Relaxed structures from a DFT study of interstitial H near the interface of amorphous ZrO2 on amorphous Al2O3

They can include metastable forms and reference structures, such as a clean host or a free molecule. Learned potentials proposed many of the starting structures, and made any amorphous part.

A periodic cell (Al52HO158Zr40, charge -1), relaxed in r2SCAN:
251
Lattice="11 0 0 0 11 0 0 0 23.5601" pbc="T T T"
Zr 0.016 6.563 0.141
Al 3.3 7.14 0.092
O 0.715 4.523 0.166
Zr 4.633 2.196 0.409
O 7.187 7.337 0.412
Zr 1.143 9.459 0.424
O 9.627 3.176 0.603
O 3.727 5.411 0.567
O 2.315 0.145 0.668
Zr 8.199 1.799 0.764
O 10.145 8.321 1.036
Zr 8.095 8.987 1.025
Zr 4.495 9.979 1.093
O 1.682 7.539 1.303
O 4.395 7.759 1.44
O 8.693 10.972 1.362
O 7.418 5.041 1.561
O 0.849 1.942 1.689
O 6.367 9.876 1.74
Zr 5.323 5.743 1.905
O 4.398 1.043 2.037
O 5.001 3.66 2.018
O 10.203 5.89 2.118
Zr 0.03 3.819 2.181
O 0.769 9.803 2.437
O 7.016 1.618 2.574
Zr 2.101 0.595 2.802
O 3.335 9.848 2.766
O 1.649 4.334 3.103
Zr 10.628 8.06 3.058
O 8.525 8.956 3.103
Zr 2.956 7.907 3.268
Zr 8.297 5.353 3.36
O 3.938 6.126 3.405
O 6.653 6.708 3.376
Zr 7.438 10.797 3.477
Zr 5.223 2.364 3.584
O 9.519 3.633 3.595
O 1.22 7.072 3.959
O 3.315 1.598 4.139
O 9.121 0.75 4.173
O 6.959 3.93 4.204
O 9.375 6.956 4.401
O 6.047 9.55 4.445
O 1.002 0.754 4.506
O 4.436 3.88 4.728
Zr 2.7 4.965 4.652
Zr 7.457 7.945 4.863
Zr 8.374 2.511 5.004
O 10.882 8.969 4.985
O 6.54 1.4 5.102
O 3.431 8.355 5.184
Zr 10.415 10.845 5.524
O 8.44 9.723 5.624
O 1.829 3.381 5.683
O 7.498 5.991 5.738
Zr 2.376 1.4 6.011
Zr 5.841 4.729 6.014
Zr 10.926 7.144 6.047
Zr 4.782 9.435 6.148
O 1.612 5.906 6.18
O 4.195 0.404 6.276
O 10.032 1.965 6.29
O 10.193 5.181 6.304
O 4.167 5.886 6.467
O 7.704 3.463 6.7
O 6.513 8.314 6.66
O 1.334 10.851 6.8
O 4.864 3.226 7.227
Zr 0.729 4.124 7.229
Zr 5.761 1.399 7.498
Zr 8.486 5.262 7.544
O 1.101 8.078 7.458
O 9.356 7.346 7.648
Zr 7.827 9.695 7.575
O 9.939 10.457 7.574
O 7.794 0.811 7.684
Zr 2.887 6.894 7.696
O 1.53 2.317 7.945
O 5.833 10.342 7.947
O 6.423 5.257 8.02
O 3.764 8.736 7.98
Zr 9.574 1.615 8.27
O 9.994 3.745 8.435
Zr 0.75 9.865 8.462
O 1.535 5.451 8.558
O 3.934 0.98 8.835
Zr 5.099 4.167 9.08
O 6.144 2.366 9.3
O 4.099 6.038 9.443
O 8.41 9.314 9.502
O 10.991 0.722 9.552
O 8.598 5.6 9.577
Zr 4.304 10.053 9.553
Zr 2.244 1.768 9.8
O 3.202 3.634 9.804
O 2.184 10.419 9.85
Zr 9.472 7.462 9.903
O 0.072 8.702 10.05
O 8.945 2.185 10.141
O 5.796 8.502 10.162
O 2.307 7.417 10.289
Zr 2.117 5.341 10.507
O 0.811 3.716 10.642
Zr 9.612 4.073 10.625
O 5.812 10.959 10.688
O 5.593 4.012 11.133
O 10.661 6.073 11.089
Zr 4.484 7.277 11.081
Zr 7.28 9.633 11.184
Zr 5.671 1.872 11.279
Zr 10.148 0.881 11.497
O 3.73 1.565 11.469
O 3.688 9.125 11.468
O 8.466 7.856 11.591
Zr 1.561 8.967 11.577
O 1.291 1.451 11.771
O 8.149 0.407 11.947
O 8.248 4.453 12.142
O 3.258 5.91 12.201
O 6.185 6.574 12.189
O 10.187 2.757 12.301
Al 6.533 4.849 12.297
O 10.91 10.112 12.28
Al 0.896 3.187 12.373
Al 2.744 1.232 12.934
Al 10.785 6.29 12.865
O 1.136 7.465 13.021
O 6.384 2.053 13.136
Al 7.568 7.351 13.108
O 6.977 9.097 13.144
O 0.716 4.807 13.201
O 2.089 10.446 13.341
O 2.238 2.918 13.541
Al 8.042 1.326 13.59
O 9.122 6.321 13.68
Al 2.743 6.567 13.804
O 4.18 0.636 13.917
O 9.79 0.736 13.862
O 6.666 4.701 14.049
Al 0.308 10.67 14.034
Al 8.434 4.554 14.138
O 3.517 8.169 14.12
Al 3.519 9.976 14.395
O 8.637 2.822 14.479
O 4.394 5.894 14.641
Al 5.551 1.385 14.742
O 7.068 0.377 14.781
Al 6.873 9.612 14.842
Al 1.545 4.056 14.853
O 6.779 7.353 14.901
O 0.863 1.188 15.031
Al 10.221 2.119 15.083
Al 4.892 7.553 15.168
Al 5.439 4.683 15.296
O 1.971 5.795 15.266
O 5.158 9.463 15.371
O 10.835 9.625 15.37
O 5.198 2.957 15.532
O 10.832 3.832 15.463
O 8.285 9.125 15.79
O 2.907 10.627 15.939
O 8.443 5.216 15.966
Al 8.235 7.281 16.073
Al 2.173 1.257 16.225
O 2.357 3.126 16.186
O 10.018 7.058 16.375
O 9.681 1.23 16.518
Al 9.345 10.414 16.484
Al 10.251 5.166 16.612
O 5.178 0.818 16.733
Al 0.078 8.449 16.673
O 4.333 7.377 16.846
Al 2.251 6.215 17.011
Al 4.327 10.273 17.049
O 5.881 4.926 17.065
Al 5.477 2.448 17.255
O 1.641 7.896 17.343
O 7.231 2.809 17.484
Al 7.656 4.613 17.492
O 0.712 5.468 17.556
O 7.381 7.175 17.658
O 8.02 10.936 17.686
Al 8.501 1.619 17.756
O 10.364 9.701 17.782
O 2.507 1.473 17.935
Al 2.538 3.326 17.971
Al 5.643 7.66 17.971
O 5.598 9.416 18.05
O 9.562 4.313 18.091
O 3.202 5.141 18.074
O 3.053 10.05 18.398
O 4.427 3.118 18.557
Al 4.92 4.989 18.633
Al 6.976 10.17 18.83
Al 2.161 8.654 18.869
O 1.144 3.502 19.129
Al 0.122 5.009 19.23
O 7.598 5.085 19.228
O 5.337 6.629 19.344
O 9.041 2.002 19.355
Al 8.003 6.912 19.438
Al 10.669 10.364 19.404
Al 2.705 0.471 19.483
O 9.742 6.789 19.624
O 7.657 8.793 19.688
O 0.852 0.599 19.773
Al 8.766 3.771 19.782
O 0.673 8.961 19.8
O 6.547 0.507 19.89
O 1.124 6.199 20.172
O 3.037 7.926 20.191
Al 0.977 2.285 20.409
O 5.27 4.478 20.428
O 2.737 2 20.453
O 9.365 10.715 20.508
Al 3.938 3.231 20.614
Al 0.003 7.522 20.564
O 10.218 4.172 20.741
Al 8.057 1.244 20.776
O 3.796 10.645 20.764
O 7.698 3.04 21.012
Al 2.68 6.313 21.03
Al 5.702 6.108 21.167
O 7.296 6.929 21.184
Al 5.418 0.272 21.445
O 2.936 4.522 21.381
Al 7.294 8.68 21.426
Al 3.97 8.912 21.398
O 4.996 2.292 21.675
O 5.695 9.334 21.671
Al 6.322 3.478 21.894
O 4.313 6.953 21.952
H 6.912 0.586 22.086
O 0.502 2.436 22.134
Al 9.615 10.7 22.25
O 0.019 8.019 22.265
O 8.917 1.287 22.437
Al 10.331 3.816 22.569
O 6.332 5.092 22.605
O 8.442 9.396 22.571
O 1.943 6.367 22.681
O 9.401 5.485 22.927
O 0.182 10.917 22.985
Al 2.469 4.541 23.145
O 3.108 8.926 23.066
O 4.853 0.308 23.21
Al 1.292 1.523 23.516
O 6.584 2.688 23.529
O 2.754 2.776 23.498
Al 7.729 5.751 23.475

A periodic cell (Al52HO158Zr40, charge -1), relaxed in r2SCAN:
251
Lattice="11 0 0 0 11 0 0 0 23.5601" pbc="T T T"
O 6.518 2.838 0.042
O 0.658 4.503 0.143
Zr 10.978 6.55 0.123
Al 3.253 7.125 0.106
Zr 4.598 2.232 0.431
Zr 1.131 9.434 0.423
O 9.527 3.118 0.522
Zr 8.06 1.675 0.617
O 3.665 5.391 0.578
O 2.268 0.119 0.705
O 10.146 8.328 1.03
Zr 8.141 9.102 1.006
Zr 4.484 9.963 1.104
O 1.68 7.51 1.284
O 4.383 7.739 1.431
O 8.744 10.988 1.434
O 7.343 5.348 1.476
O 0.804 1.92 1.667
O 6.36 9.892 1.729
Zr 5.221 5.72 1.945
O 4.349 1.066 2.048
O 4.943 3.676 2.053
Zr 10.938 3.767 2.119
O 10.154 5.896 2.091
O 6.945 1.581 2.536
O 0.798 9.733 2.469
Zr 2.081 0.587 2.803
O 3.35 9.853 2.782
O 1.548 4.303 3.073
Zr 10.575 8.04 3.06
O 8.488 8.934 3.091
Zr 8.252 5.393 3.297
Zr 2.882 7.935 3.285
O 3.839 6.148 3.421
O 6.556 6.711 3.438
Zr 7.409 10.813 3.494
Zr 5.187 2.359 3.602
O 9.454 3.663 3.557
O 1.16 7.046 3.969
O 3.278 1.608 4.146
O 9.088 0.775 4.178
O 6.923 3.957 4.164
O 9.318 6.935 4.389
O 6.006 9.568 4.449
O 0.968 0.744 4.498
Zr 2.603 4.944 4.606
O 4.382 3.905 4.72
Zr 7.41 7.944 4.866
Zr 8.351 2.548 4.989
O 10.826 8.96 4.985
O 6.517 1.425 5.094
O 3.367 8.385 5.194
Zr 10.378 10.851 5.519
O 8.395 9.748 5.613
O 1.763 3.373 5.668
O 7.46 6.009 5.769
Zr 2.338 1.405 6.011
Zr 5.798 4.759 6.003
Zr 10.902 7.144 6.049
Zr 4.745 9.449 6.149
O 1.595 5.9 6.181
O 4.169 0.421 6.275
O 10.007 1.975 6.287
O 10.172 5.189 6.31
O 4.165 5.925 6.493
O 7.678 3.479 6.684
O 6.478 8.329 6.664
O 1.306 10.852 6.792
O 4.841 3.242 7.22
Zr 0.708 4.131 7.237
Zr 5.737 1.414 7.493
Zr 8.454 5.275 7.54
O 1.072 8.08 7.455
O 9.328 7.361 7.643
Zr 7.8 9.704 7.571
O 9.914 10.462 7.569
O 7.767 0.819 7.682
Zr 2.868 6.904 7.697
O 1.531 2.327 7.941
O 5.807 10.355 7.944
O 6.405 5.262 8.029
O 3.735 8.751 7.988
Zr 9.547 1.619 8.264
O 9.978 3.746 8.434
Zr 0.733 9.874 8.459
O 1.524 5.458 8.566
O 3.924 0.992 8.837
Zr 5.079 4.181 9.076
O 6.129 2.38 9.293
O 10.98 0.732 9.54
O 4.083 6.049 9.452
O 8.396 9.325 9.499
O 8.593 5.612 9.575
Zr 4.293 10.066 9.554
Zr 2.236 1.781 9.797
O 3.188 3.647 9.816
O 2.172 10.427 9.85
Zr 9.463 7.472 9.898
O 0.061 8.713 10.048
O 8.928 2.19 10.137
O 5.787 8.516 10.161
O 2.293 7.427 10.298
Zr 2.103 5.357 10.517
O 0.802 3.723 10.636
Zr 9.608 4.078 10.613
O 5.81 10.972 10.687
O 5.589 4.029 11.128
O 10.668 6.085 11.083
Zr 4.48 7.287 11.082
Zr 7.275 9.642 11.183
Zr 5.669 1.887 11.27
Zr 10.146 0.886 11.487
O 3.729 1.576 11.465
O 3.682 9.134 11.474
O 8.464 7.868 11.589
Zr 1.557 8.978 11.574
O 1.288 1.457 11.764
O 8.154 0.41 11.947
O 8.248 4.466 12.133
O 3.266 5.929 12.218
O 6.186 6.595 12.191
O 10.177 2.765 12.285
Al 6.536 4.869 12.281
O 10.914 10.121 12.279
Al 0.886 3.189 12.366
Al 2.748 1.236 12.926
Al 10.796 6.299 12.86
O 1.147 7.475 13.029
O 6.397 2.069 13.124
Al 7.575 7.364 13.113
O 0.713 4.807 13.194
O 6.989 9.113 13.153
O 2.092 10.47 13.354
O 2.223 2.909 13.544
Al 8.056 1.349 13.578
O 9.133 6.329 13.669
O 9.809 0.765 13.844
Al 2.763 6.599 13.819
O 4.196 0.647 13.906
O 6.669 4.726 14.035
Al 0.31 10.684 14.034
Al 8.438 4.573 14.121
O 3.536 8.2 14.154
Al 3.527 10.002 14.407
O 8.643 2.844 14.477
Al 5.565 1.406 14.724
O 4.399 5.941 14.684
O 7.091 0.407 14.781
Al 1.545 4.055 14.847
Al 6.894 9.645 14.842
O 6.803 7.37 14.911
O 0.855 1.184 15.076
Al 10.222 2.124 15.085
Al 4.921 7.593 15.207
Al 5.451 4.713 15.284
O 1.969 5.796 15.255
O 10.832 9.617 15.341
O 5.195 9.5 15.399
O 5.196 2.984 15.499
O 10.836 3.835 15.467
O 8.275 9.158 15.827
O 8.444 5.238 15.96
O 2.945 10.646 15.955
Al 8.237 7.309 16.101
Al 2.193 1.26 16.236
O 2.364 3.132 16.187
O 10.027 7.072 16.366
O 9.63 1.213 16.494
Al 9.331 10.413 16.529
Al 10.248 5.181 16.602
Al 0.108 8.452 16.634
O 5.209 0.848 16.725
O 4.414 7.482 16.895
O 5.898 4.941 17.047
Al 2.223 6.196 16.999
Al 4.396 10.282 17.062
Al 5.473 2.487 17.215
O 1.668 7.89 17.313
O 7.226 2.815 17.471
Al 7.667 4.615 17.473
O 0.711 5.46 17.551
Al 8.489 1.631 17.742
O 7.413 7.25 17.703
O 10.413 9.701 17.754
O 8.044 10.941 17.842
O 2.555 1.479 17.942
Al 2.571 3.33 17.967
O 3.22 5.161 18.042
Al 5.692 7.749 18.044
O 9.566 4.342 18.077
O 5.669 9.511 18.176
O 3.097 10.041 18.389
O 4.442 3.136 18.531
Al 4.936 5.016 18.609
Al 2.22 8.631 18.844
O 1.184 3.502 19.138
Al 7.067 10.154 19.061
Al 0.148 5.005 19.23
O 7.592 5.103 19.193
O 9.089 2.101 19.298
Al 10.777 10.359 19.347
O 5.343 6.641 19.355
Al 2.786 0.456 19.483
Al 8.021 6.93 19.477
O 9.763 6.797 19.622
O 0.938 0.589 19.764
Al 8.777 3.855 19.771
O 0.728 8.945 19.771
O 7.631 8.732 19.9
O 1.157 6.206 20.142
O 3.073 7.924 20.189
O 6.747 0.443 20.284
Al 1.055 2.271 20.407
O 5.296 4.46 20.395
O 9.462 10.757 20.391
O 2.806 1.978 20.468
Al 0.034 7.526 20.549
Al 3.994 3.215 20.624
Al 8.282 1.329 20.697
O 10.228 4.223 20.729
O 3.899 10.619 20.745
O 7.764 3.087 21.047
Al 2.695 6.309 21.027
Al 5.669 6.082 21.145
O 7.323 6.778 21.192
O 2.97 4.509 21.375
Al 3.999 8.893 21.425
Al 5.442 0.235 21.612
O 5.077 2.263 21.673
Al 7.291 8.502 21.726
Al 6.354 3.499 21.92
O 5.71 9.326 21.853
O 4.303 6.948 21.955
O 0.505 2.438 22.099
Al 9.709 10.69 22.127
O 8.974 1.258 22.325
O 0.037 8.025 22.251
Al 10.28 3.8 22.545
O 8.557 9.464 22.545
O 6.236 5.116 22.613
O 1.916 6.335 22.66
H 6.891 0.527 22.917
O 9.364 5.511 22.907
O 0.231 10.918 22.932
Al 2.424 4.529 23.126
O 3.073 8.909 23.062
O 4.649 0.336 23.227
Al 7.663 5.899 23.314
Al 1.266 1.498 23.499
O 2.72 2.768 23.489
O 7.235 7.601 23.54

A periodic cell (Al52HO158Zr40, charge -1), relaxed in r2SCAN:
251
Lattice="11 0 0 0 11 0 0 0 23.5601" pbc="T T T"
Al 3.321 7.109 0.047
O 0.768 4.464 0.116
Zr 0.084 6.508 0.132
Zr 4.829 2.159 0.402
Zr 1.119 9.447 0.355
O 9.642 3.1 0.5
O 3.788 5.387 0.527
O 7.16 7.197 0.492
O 2.326 0.106 0.578
Zr 8.056 1.848 0.864
Zr 4.478 9.961 1.006
H 6.321 1.06 1.066
O 10.129 8.227 1.052
Zr 8.097 8.832 1.062
O 1.696 7.541 1.218
O 4.409 7.744 1.38
O 8.556 10.945 1.43
O 7.505 4.923 1.569
O 0.884 1.901 1.653
O 6.314 9.688 1.719
Zr 5.404 5.725 1.862
O 4.328 1.048 2.049
O 5.097 3.642 2.002
Zr 0.011 3.754 2.145
O 10.305 5.807 2.078
O 0.785 9.778 2.361
O 3.363 9.843 2.692
Zr 2.117 0.569 2.75
O 7.301 1.805 2.95
O 1.652 4.254 3.041
Zr 10.797 7.932 3.033
O 8.54 8.96 3.146
Zr 3.106 7.886 3.197
O 6.736 6.7 3.315
Zr 7.426 10.775 3.261
Zr 8.322 5.307 3.393
O 4.054 6.094 3.376
Zr 5.143 2.413 3.638
O 9.51 3.543 3.587
O 1.453 6.917 3.736
O 3.259 1.601 4.146
O 6.936 4.015 4.263
O 9.453 6.889 4.321
O 0.947 0.727 4.466
O 6.222 9.691 4.541
O 8.855 0.445 4.599
Zr 2.58 5.075 4.579
O 4.352 3.922 4.697
Zr 7.475 7.945 4.863
O 0.128 8.883 4.864
Zr 8.281 2.445 5.016
O 3.54 8.388 5.109
O 6.274 1.642 5.309
Zr 10.517 10.683 5.534
O 1.772 3.463 5.633
O 7.471 6.056 5.776
Zr 2.293 1.459 5.98
Zr 5.775 4.764 5.982
O 8.898 8.993 5.963
O 1.422 6.017 6.123
Zr 10.59 7.253 6.202
Zr 4.768 9.485 6.188
O 4.085 0.432 6.332
O 10.052 2.087 6.275
O 10.049 5.23 6.327
O 4.038 5.915 6.425
O 7.651 3.472 6.721
O 6.479 8.388 6.668
O 1.295 10.877 6.807
Zr 0.634 4.178 7.147
O 4.776 3.306 7.221
Zr 5.718 1.468 7.405
O 7.782 0.815 7.543
O 0.968 8.15 7.477
Zr 8.392 5.216 7.63
Zr 2.758 6.931 7.611
Zr 7.831 9.707 7.611
O 9.925 10.533 7.6
O 1.53 2.387 7.908
O 9.334 7.211 7.881
O 6.335 5.343 7.983
O 3.691 8.779 7.951
O 5.803 10.41 7.969
Zr 9.543 1.654 8.199
O 9.95 3.787 8.461
O 1.485 5.47 8.518
Zr 0.73 9.909 8.519
O 3.939 1.048 8.913
Zr 5.022 4.254 9.039
O 6.153 2.464 9.221
O 4.019 6.104 9.414
O 0.013 0.801 9.523
O 8.344 9.313 9.503
Zr 4.286 10.083 9.536
O 8.475 5.553 9.688
Zr 2.204 1.823 9.775
O 3.155 3.69 9.802
O 2.174 10.45 9.871
Zr 9.437 7.425 9.985
O 8.905 2.163 10.114
O 10.996 8.765 10.089
O 5.757 8.524 10.157
O 2.217 7.451 10.305
Zr 2.056 5.38 10.473
Zr 9.554 4.039 10.636
O 0.768 3.74 10.655
O 5.784 10.985 10.724
Zr 5.591 1.936 11.104
O 5.554 4.093 11.084
O 10.635 6.09 11.116
Zr 4.449 7.288 11.068
Zr 7.235 9.647 11.209
Zr 10.166 0.856 11.453
O 3.675 1.66 11.461
O 3.662 9.131 11.47
O 8.413 7.894 11.643
Zr 1.544 8.975 11.598
O 1.258 1.459 11.771
O 8.199 0.351 11.95
O 8.224 4.469 12.191
O 3.211 5.941 12.195
O 6.143 6.591 12.217
O 10.139 2.723 12.286
Al 6.502 4.86 12.29
O 10.92 10.124 12.318
Al 0.849 3.192 12.373
Al 2.716 1.249 12.91
O 6.459 2.138 12.935
Al 10.754 6.302 12.898
Al 7.511 7.38 13.142
O 1.112 7.477 13.053
O 0.642 4.796 13.224
O 6.899 9.13 13.182
O 2.099 10.483 13.389
Al 8.098 1.366 13.521
O 2.203 2.928 13.539
O 9.084 6.352 13.706
O 4.23 0.664 13.816
Al 2.734 6.608 13.803
O 9.788 0.748 13.883
Al 8.386 4.57 14.138
O 6.599 4.651 14.056
O 3.543 8.205 14.139
Al 0.303 10.693 14.061
Al 5.603 1.557 14.397
Al 3.568 10.029 14.409
O 8.627 2.841 14.478
O 7.008 0.496 14.724
O 4.364 5.885 14.661
Al 1.515 4.087 14.838
Al 6.841 9.73 14.849
O 6.759 7.325 14.911
O 0.851 1.211 15.056
Al 10.209 2.132 15.091
O 1.937 5.829 15.244
Al 4.9 7.552 15.177
Al 5.382 4.639 15.309
O 5.172 9.51 15.443
O 10.819 9.65 15.404
O 10.825 3.831 15.492
O 5.202 2.843 15.555
O 8.231 9.184 15.796
O 3.038 10.786 15.931
O 8.423 5.22 15.964
Al 8.206 7.309 16.062
Al 2.18 1.33 16.208
O 2.384 3.188 16.158
O 9.98 7.081 16.38
O 9.655 1.226 16.506
Al 9.327 10.425 16.525
Al 10.236 5.183 16.605
Al 0.05 8.458 16.69
O 4.318 7.381 16.844
Al 2.244 6.239 16.983
O 5.85 4.904 17.053
Al 4.341 10.289 17.143
Al 5.491 2.409 17.314
O 1.616 7.905 17.327
O 5.259 0.742 17.395
O 7.235 2.844 17.521
Al 7.635 4.647 17.49
O 0.708 5.488 17.535
Al 8.508 1.657 17.737
O 7.364 7.179 17.654
O 10.329 9.694 17.819
O 8.002 10.982 17.755
O 2.466 1.531 17.914
Al 2.53 3.371 17.951
Al 5.621 7.634 17.979
O 9.575 4.335 18.082
O 3.186 5.171 18.05
O 5.555 9.357 18.187
O 2.962 10.048 18.343
O 4.395 3.159 18.569
Al 4.89 4.984 18.619
Al 2.135 8.639 18.861
Al 6.922 10.223 18.873
O 1.169 3.527 19.127
Al 0.15 5.031 19.216
O 7.625 5.122 19.222
O 9.135 2.03 19.305
O 5.306 6.591 19.332
Al 2.67 0.479 19.407
Al 8.044 6.96 19.413
Al 10.674 10.365 19.433
O 9.775 6.802 19.616
O 0.849 0.615 19.724
Al 8.822 3.822 19.742
O 7.747 8.863 19.659
O 0.676 8.966 19.823
O 3.049 7.891 20.138
O 6.701 0.417 20.23
O 1.144 6.206 20.16
O 2.756 1.966 20.447
Al 1 2.285 20.382
O 5.332 4.446 20.415
Al 3.979 3.184 20.565
Al 0.026 7.52 20.585
O 9.442 10.796 20.594
Al 8.247 1.284 20.716
O 10.265 4.192 20.719
O 3.737 10.594 20.674
O 7.813 3.044 20.982
Al 2.712 6.276 20.994
Al 5.739 6.115 21.129
O 7.29 6.986 21.106
O 2.992 4.487 21.334
Al 3.97 8.858 21.348
Al 5.246 0.269 21.361
Al 7.284 8.714 21.365
O 5.114 2.21 21.543
O 5.678 9.351 21.608
Al 6.374 3.523 21.762
O 4.336 6.944 21.905
O 0.481 2.377 22.093
O 0.068 8.02 22.281
Al 9.49 10.667 22.354
O 8.423 1.043 22.502
Al 10.37 3.815 22.546
O 6.41 5.133 22.519
O 1.984 6.313 22.642
O 8.394 9.299 22.607
O 9.444 5.475 22.904
O 3.127 8.902 23.006
O 4.886 0.275 23.096
Al 2.542 4.477 23.122
O 0.045 10.929 23.072
O 6.65 2.882 23.415
Al 1.355 1.54 23.49
O 2.841 2.718 23.453
Al 7.784 5.647 23.499
